Simulation summary

1. Cu4WSe5 (C2221): r2SCAN+rVV10 volume per atom 21.2 Å^3/atom
2. Ba2RhO5 (Pnma): r2SCAN shear modulus 45 GPa, E 116 GPa
3. Lu2Zn2O5 (R-3m): r2SCAN density 8.06 g/cm3, E_hull (compound itself excluded from the hull) 199 meV atom⁻¹, energy of cohesion 5.54 eV per atom
4. NaCaSb (P4/nmm): r2SCAN shear modulus 25 GPa, E 60 GPa
5. Ti4Cu11Zn (Pm-3m): r2SCAN density 7.80 g/cm3, energy of cohesion 4.04 eV per atom, DOS at EF 0.629 per eV per atom
6. LiMoAsS (R3m): r2SCAN+rVV10 theoretical E_gap 1.08 eV
7. GdCu3O3 (P2/c): r2SCAN formation energy per atom -1.61 eV per atom
8. Cu2ZnSiSeS3 (Cm): r2SCAN volume per atom 18.6 Å^3/atom
9. Nb16Ni8C3 (R-3m): r2SCAN bulk modulus B0 208 GPa
10. Ca2Cu5O7 (P2/m): r2SCAN+U+rVV10 total magnetic moment per atom 0.00 μ_B/atom
11. Fe2AlVO6 (R3): r2SCAN+U theoretical minimum direct energy gap 0.97 eV
12. TlPb2BiO4 (Pmn21), shells: O 2p: PBEsol-1/2 on O 2p smallest vertical gap minus Eg in DFT-1/2 (PBEsol, self-energy correction on O 2p) 0.12 eV
13. TiAlSi2C3N (P3m1): HSE06 theoretical minimum direct energy gap 1.77 eV
14. Sc3InSe4 (C2/m), spin polarisation off: r2SCAN+rVV10 volume per atom 23.1 Å^3/atom
15. TiNi6Si (Fm-3m): r2SCAN volume per atom 10.9 Å^3/atom
16. Zn2AlO2(AsO4) (P21/c): r2SCAN+rVV10 density 4.64 g/cm3, E_hull (compound itself excluded from the hull) 76 meV atom⁻¹, energy of cohesion 4.70 eV per atom
17. TiTa3C (P4/nmm): r2SCAN density 13.14 g/cm3, E_hull (compound itself excluded from the hull) 105 meV atom⁻¹, energy of cohesion 7.57 eV per atom, DOS at EF 0.84 per eV per atom
18. Zn3InN3 (I4/mmm): r2SCAN volume per atom 12.3 Å^3/atom
19. AlTiS3 (P-3m1): r2SCAN+rVV10 formation energy per atom -1.37 eV per atom
20. CaCeEuYBi2Au2O12 (001) (P1): PBEsol surface energy 0.74 J m⁻²
21. Cs2MgTe2 (Ibam): the RPA on formation and cohesion (on r2SCAN's orbitals) RPA formation energy -1.32 eV per atom
22. TiW7 (110) (Im-3m): r2SCAN surface energy 3.37 J m⁻²
23. Sc2Mn5 (P-1): r2SCAN (remark: the magnetic order is undecided) total magnetic moment per atom 0.20 μ_B/atom
24. ordered Sr0.4Ca0.6O (C2/m): r2SCAN density 4.13 g/cm3, E_hull (compound itself excluded from the hull) 27 meV atom⁻¹, energy of cohesion 5.50 eV per atom